Calculated properties

SiC (space group F-43m), B substituting for Si at the Si core of a 30° Shockley partial, Burgers vector 1/6⟨112⟩, line along ⟨110⟩, glide plane (111), core structure: glide set, with its core atoms paired along the line, one defect per 12.3 Å of line
functional: r2SCAN
remark: this method missed its lab check in Si
binding energy to the dislocation (positive if they attract, Fermi level at mid-gap, charge +1 at the core and -1 in the bulk): 2.05 eV
binding energy to the dislocation (positive if they attract, charge +1): 3.64 eV
binding energy to the dislocation (positive if they attract, charge 0): 2.20 eV
binding energy to the dislocation (positive if they attract, charge -1): 0.74 eV

Ta (space group Im-3m), substitutional Ag on the Ta site at the 1/2⟨111⟩ screw dislocation, dislocation with b = 1/2⟨111⟩ lying along ⟨111⟩, defect–image distance 8.5 Å along the line
functional: PBEsol
remark: the same calculation in r2SCAN missed its lab check; only the best place tried, as it's hardly bound or is repelled
binding energy to the dislocation (positive if they attract): -0.01 eV

Si (space group Fd-3m), Ca interstitial at the 90° Shockley partial dislocation, Burgers vector 1/6⟨112⟩, line along ⟨110⟩, glide plane (111), core structure: glide set, with the double-period reconstruction, one defect per 15.4 Å of line
functional: r2SCAN
remark: this method missed its lab check
binding energy to the dislocation (positive if they attract, Fermi level 0.07 eV above the valence band): 2.08 eV
binding energy to the dislocation (positive if they attract, Fermi level 0.59 eV above the valence band): 2.13 eV

GaAs (space group F-43m), As-site N at the 30° Ga-core Shockley partial, Burgers vector 1/6⟨112⟩, line along ⟨110⟩, glide plane (111), core structure: glide set, with its core atoms paired along the line, one defect per 16.0 Å of line
functional: dielectric-dependent r2SCAN hybrid on r2SCAN geometries
remark: the same calculation in r2SCAN missed its lab check in Si
binding energy to the dislocation (positive if they attract, charge 0): 0.46 eV

InP (space group F-43m), Mn_In at the P-core Lomer edge dislocation, Burgers vector 1/2⟨110⟩, line along ⟨110⟩, glide plane (001), core structure: 5/7 ring, one defect per 16.7 Å of line
functional: HSE06 on r2SCAN geometries
remark: the same calculation in r2SCAN missed its lab check in Si; includes the potential of a charged line, which depends on the cell; the crystal between the cell's cores is strongly sheared
binding energy to the dislocation (positive if they attract, Fermi level 0.44 eV above the valence band): 0.52 eV
binding energy to the dislocation (positive if they attract, Fermi level 0.91 eV above the valence band): 0.52 eV